Simulation summary

[MACE-MPA-0 (machine-learned potential)] (010)-oriented orthorhombic Au2Na2TeSe surface (space group Amm2, No. 38), 4.7 Å thick layer (remark: doubtful): surface energy = 0.25 J m⁻²